Task: estimate the r2SCAN+U result for Ni2Mn3Sb(PO4)6 (P1).
Answer: 11 component of the elastic stiffness tensor in Voigt notation 209 GPa, 12 component of the elastic stiffness tensor in Voigt notation 92.0 GPa, 13 component of the elastic stiffness tensor in Voigt notation 105 GPa, 22 component of the elastic stiffness tensor in Voigt notation 207 GPa, 23 component of the elastic stiffness tensor in Voigt notation 115 GPa and 33 component of the elastic stiffness tensor in Voigt notation 200 GPa

Q: What does r2SCAN give for La6Al2CO (Fm-3m) (remark: metallic, and in good metals electrons carry most of the heat)?
A: The bulk/shear modulus ratio is 1.55, the longitudinal wave velocity is 4.63 km s⁻¹, the transverse wave speed c_T is 2.73 km s⁻¹, the v_m is 3.02 km s⁻¹, the θ_Debye is 300 K and the κ_min is 0.62 W m-1 K-1.

Task: estimate the r2SCAN+rVV10 shifted to the HSE06 gap result for ZnAl2Br8 (C2/m).
Answer: photon energy at which the direct absorption coefficient reaches 1 μm⁻¹ 4.79 eV, calculated onset–gap separation (E_onset − E_gap) 0.19 eV, photon energy at which the direct absorption coefficient reaches 10 μm⁻¹ 5.03 eV, direct-transition absorption coefficient α(589 nm) 0.00 per μm and ideal solar conversion efficiency of a 0.5 micron thick PV cell without phonon-assisted absorption 0.0 %

Task: estimate the r2SCAN+rVV10 result for C18H16N2 (P-1).
Answer: bulk/shear modulus ratio 1.88, longitudinal wave velocity 4.09 km s⁻¹, transverse wave speed c_T 2.28 km s⁻¹, v_m 2.54 km s⁻¹, θ_Debye 368 K and κ_min 1.1 W m-1 K-1

Task: estimate the r2SCAN result for SrPb3 (Pm-3m).
Answer: CIELAB lightness L* 92, CIELAB a* 1, CIELAB b* 1 and CIELAB chroma C* 1

Task: estimate the r2SCAN result for Y2PdZn16 (R3m).
Answer: imaginary part of the interband dielectric function at 0.5 eV 141, imaginary part of the interband dielectric function at 0.75 eV 64, imaginary part of the interband dielectric function at 1 eV 41, imaginary part of the interband dielectric function at 1.25 eV 29, imaginary part of the interband dielectric function at 1.5 eV 25 and imaginary part of the interband dielectric function at 2 eV 18

Q: What does r2SCAN give for Ca4PbSn (P4/mmm)?
A: The number of electrons in occupied 6s states per Pb atom is 1.7, the DOS-weighted average of E − E_VBM over occupied Pb 6s states is -7.61 eV, the number of electrons in occupied 6p states per Pb atom is 4.6, the DOS-weighted average of E − E_VBM over occupied Pb 6p states is -0.60 eV, the number of electrons in occupied 5s states per Sn atom is 1.7 and the DOS-weighted average of E − E_VBM over occupied Sn 5s states is -6.22 eV.

Q: What does r2SCAN give for La3Pt5Al6 (Pmmn)?
A: The atomic volume is 19.4 A^3/atom.

Q: What does HSE06 give for H2Te2O3F4 (Fdd2)?
A: The calculated band gap is 6.15 eV.

Task: estimate the r2SCAN result for La2PdCu3P4 (P-4m2).
Answer: shortest Cu–P bond length 2.34 Å, shortest Pd–P bond length 2.49 Å and shortest La–P bond length 3.16 Å

Q: What does r2SCAN give for Pt8SiB2 (C2/m)?
A: The hyperbolic window width is 0.00 eV and the average imaginary part of the interband relative permittivity (800–2500 nm) is 45.

Q: What does HSE06 give for BaNd2PtO5 (P4/mbm) (remark: 4f levels left out)?
A: The calculated direct gap E_g^dir is 3.95 eV, the calculated SOC-corrected band gap is 3.64 eV and the calculated direct band gap with SOC is 3.78 eV.

Task: estimate the r2SCAN+U result for Na5PuO5 (C2/m).
Answer: atomic volume 14.1 A^3/atom

Q: What does r2SCAN give for Pd2Si3 (P63/mmc)?
A: The unscreened Drude ħω_p is 6.47 eV, the smallest principal Drude plasma energy ħω_p is 5.92 eV, the lowest plasmon energy is 18.38 eV, the solar energy absorption of an opaque layer is 39 %, the daylight transmittance of a 10 nm film is 32 % and the hyperbolic window width is 0.00 eV.

Task: estimate the r2SCAN+rVV10 result for C2H5Cl (P21/c).
Answer: bulk/shear modulus ratio 1.94, longitudinal wave velocity 3.37 km s⁻¹, transverse wave speed c_T 1.87 km s⁻¹, v_m 2.08 km s⁻¹, θ_Debye 287 K and κ_min 0.85 W m-1 K-1

Q: What does r2SCAN give for RhTi5S10 (P-1)?
A: The atomic volume is 18.0 A^3/atom.

Task: estimate the r2SCAN result for Nb3SeS3 (P63/m).
Answer: E_f -1.20 eV per atom

Q: What does r2SCAN give for CaGa3 (P63/mmc)?
A: The unscreened Drude ħω_p is 5.86 eV, the smallest principal Drude plasma energy ħω_p is 4.87 eV, the lowest plasmon energy is 13.14 eV, the LSPR quality factor −ε′/ε″ (λ = 633 nm) is 0.50, the solar energy absorption of an opaque layer is 31 % and the daylight transmittance of a 10 nm film is 19 %.

Q: What does r2SCAN + spin-orbit coupling give for Cs2K3H5 (C2/m)?
A: The hole-band spin splitting is 0.00 meV, the valence-band spin-splitting constant is 0.00 eV Å, the spin splitting Δ_CB is 0.00 meV and the conduction-band spin-splitting coefficient α is 0.00 eV Å.

Q: What does r2SCAN+rVV10 give for La2YCuTe5 (Cmc21)?
A: The shear modulus G is 29.2 GPa, the Young's modulus is 74.6 GPa, the Poisson ratio is 0.27, the mass density is 6.55 g cm⁻³, the modulus of hydrostatic compression is 54.8 GPa and the universal anisotropy index A^U is 0.23.

Q: What does r2SCAN+rVV10 give for Li2Cu2UTe4 (C2/m)?
A: The average partial charge on lithium by Bader partitioning is 0.90 e, the average partial charge on copper by Bader partitioning is 0.08 e, the average partial charge on uranium by Bader partitioning is 1.69 e and the average partial charge on tellurium by Bader partitioning is -0.91 e.

Task: estimate the r2SCAN result for V2Co3Ga (Cmmm).
Answer: mean Bader atomic volume of vanadium 9.7 Å3, mean Bader atomic volume of cobalt 13.3 Å3 and mean Bader atomic volume of gallium 12.7 Å3

Task: estimate the r2SCAN result for ZrCuGeAs (P4/nmm).
Answer: ρλ along the worst axis 83.2 ×10⁻¹⁶ Ω m²

Task: estimate the r2SCAN result for MgIrGe (Pnma).
Answer: atomic volume 16.3 A^3/atom

Q: What does r2SCAN give for Fe13Ir3 (P4/mmm)?
A: The Fermi-level DOS including spin-orbit effects is 0.40 per eV per atom and the spin-orbit-corrected cohesive energy E_coh is 5.07 eV per atom.

Q: What does r2SCAN give for ScRh2Ga (P4/mmm)?
A: The shortest Rh–Ga bond length is 2.68 Å and the shortest Sc–Rh bond length is 2.68 Å.

Q: What does r2SCAN shifted to the HSE06 gap + spin-orbit coupling give for Fr3Ca2I2Cl5 (I4/mmm)?
A: The photon energy at which the direct absorption coefficient reaches 1 μm⁻¹ is 5.09 eV, the calculated onset–gap separation (E_onset − E_gap) is 0.14 eV, the photon energy at which the direct absorption coefficient reaches 10 μm⁻¹ is 5.71 eV, the direct-transition absorption coefficient α(589 nm) is 0.00 per μm and the ideal solar conversion efficiency of a 0.5 micron thick PV cell without phonon-assisted absorption is 0.0 %.

Task: estimate the r2SCAN+U result for Na2NiOsO6 (P21/c).
Answer: mean Bader atomic volume of sodium 7.6 Å3, mean Bader atomic volume of nickel 8.4 Å3, mean Bader atomic volume of osmium 8.8 Å3 and mean Bader atomic volume of oxygen 12.6 Å3

Task: estimate the HSE06 result for K3Li3As2 (R-3m).
Answer: calculated band gap 1.61 eV

Task: estimate the r2SCAN result for CsTlCrO4 (P21/m).
Answer: E_f -1.85 eV per atom

Q: What does r2SCAN give for Rh6Ir2Zn (C2/m)?
A: The average partial charge on rhodium by Bader partitioning is -0.02 e, the average partial charge on iridium by Bader partitioning is -0.23 e and the average partial charge on zinc by Bader partitioning is 0.56 e.

Task: estimate the r2SCAN+rVV10 shifted to the HSE06 gap result for HgO2 (C2/m).
Answer: principal refractive index at 589 nm (axis inclined 29° to c) 2.08, refractive index for 589 nm light polarised parallel to the b-axis 2.16 and refractive index at 589 nm for light polarized at 54° to a 2.66